{"compound": "CaY2VO6", "space_group": "P1", "method": "r2SCAN+U", "band gap pressure coefficient [meV/GPa]": -10.1, "calculated change in band gap per unit volumetric strain [eV]": 1.30, "calculated V(∂Eg^dir/∂V) [eV]": 1.18, "d(log moment)/d(log volume)": 0.34, "bulk modulus of elasticity [GPa]": 129}